First-principles data

Formula & Space group & Case & Functional & Remark & Result \\
\hline
K₂NaNb₃S₉ & #156 & - & r2SCAN meta-GGA & doubtful: it includes the strain energy of another functional's geometry & formation energy -1.1 eV per atom \\
InGaSeTe & R3m & - & DFT (PBEsol) & - & calculated gap between filled and empty levels 0.087 eV \\
Hf₃Nb₃C₅ & #8 & - & DFT (PBE) & - & lattice constant a 5.603 Å; lattice constant b 9.654 Å; lattice constant c 5.596 Å; β of the conventional cell 109.6 ° \\
ordered Hf₀.₅Ti₀.₅Si & #11 & (010) surface plane, 7.4 Å slab & DFT (PBE) & - & density of states within about 0.2 eV of the Fermi level 0.589 states/eV per atom \\